{"formula": "W diffusion along the Σ7 (21-30)[0001] symmetric tilt grain boundary in hcp Ru", "xc": "r²SCAN", "remark": "this method missed its lab check", "energy difference between substitutional W and the most stable state of W there [eV]": 0.00, "energy of the W–vacancy complex on Ru sites above the most stable W configuration there [eV]": 1.25, "relative energy of the W interstitial or interstitialcy, referenced to the most stable W state there [eV]": 1.31}